Simulation summary

YMnFeO<sub>5</sub> in Pbam | r2SCAN+U | formation enthalpy -2.55 eV/atom
Ag<sub>3</sub>SbTe<sub>3</sub> in R-3 | r2SCAN+rVV10 | formation enthalpy -0.06 eV/atom
TaPt<sub>8</sub> in I4/mmm | r²SCAN | formation enthalpy -0.45 eV/atom
Sr<sub>6</sub>HfO<sub>8</sub> in Fm-3m | r2SCAN+rVV10 | formation enthalpy -3.23 eV/atom
SnGeO4 in P-421m | r²SCAN | formation enthalpy -1.80 eV/atom
rock-salt zirconium nitride | r²SCAN | formation enthalpy -1.94 eV/atom [experimental value: formation enthalpy -366 kJ/mol (cubic)]
MgAgBi in F-43m | r2SCAN+rVV10 | formation enthalpy -0.13 eV/atom
CsCl-type CaPd | r²SCAN | formation enthalpy -0.66 eV/atom
AgSbTe in Pnma | r2SCANh | formation enthalpy -0.09 eV/atom
Gd3YO6 in Ia-3 | r²SCAN | formation enthalpy -3.77 eV/atom
CaAu<sub>3</sub>Ga<sub>2</sub> in Pnma, treated as non-magnetic | r²SCAN | formation enthalpy -0.53 eV/atom
ZB gallium arsenide | r²SCAN | formation enthalpy -0.45 eV/atom [experimental value: formation enthalpy -74 kJ/mol (zincblende)]
Cs<sub>2</sub>ZnTe<sub>2</sub> in Ibam | r2SCAN+rVV10 | formation enthalpy -1.08 eV/atom
Ag2ZnSiSe4 in I-4 | r²SCAN | formation enthalpy -0.47 eV/atom
SrLa2Al2O7 in Cmmm | HSE | formation enthalpy -3.33 eV/atom
MgZr<sub>2</sub>Ag in P4/mmm | r²SCAN | formation enthalpy 0.03 eV/atom
CuBe<sub>2</sub>GaS<sub>4</sub> in I-42m | r²SCAN | formation enthalpy -0.94 eV/atom
MgV<sub>3</sub>O<sub>8</sub> in C2/m | r2SCAN+U | formation enthalpy -2.50 eV/atom
ZnNi2O4 in I41/a | r²SCAN | formation enthalpy -1.28 eV/atom
FePd<sub>5</sub> in Cmmm | r²SCAN | formation enthalpy -0.14 eV/atom
TlBi<sub>2</sub>F<sub>7</sub> in Cmmm | r2SCAN+rVV10 | formation enthalpy -2.45 eV/atom
CePa<sub>2</sub>O<sub>7</sub> in R-3m | HSE | formation enthalpy -3.67 eV/atom
ScZnAl in P63/mmc | r²SCAN | formation enthalpy -0.47 eV/atom
iron cobaltite in Imma | r²SCAN | formation enthalpy -1.42 eV/atom
pyrochlore samarium zirconate | HSE | formation enthalpy -3.62 eV/atom [experimental value: formation enthalpy -973 kcal/mol (298 K)]
AuSb in Fm-3m | r²SCAN | formation enthalpy -0.02 eV/atom
AgHg2AlTe4 in I-42m | r2SCAN+rVV10 | formation enthalpy -0.28 eV/atom
C14H7O3N2Cl2F in P-1 | r2SCAN+D4 | formation enthalpy -0.21 eV/atom
Ruddlesden–Popper K<sub>2</sub>SrTa<sub>2</sub>O<sub>7</sub> | r²SCAN | formation enthalpy -3.01 eV/atom
YPdZn in Pnma, treated as non-magnetic | r²SCAN | formation enthalpy -0.77 eV/atom
Nb<sub>2</sub>Pd<sub>3</sub> in I4/mmm | r²SCAN | formation enthalpy -0.32 eV/atom
MnRuAs in P-62m | r²SCAN | formation enthalpy -0.39 eV/atom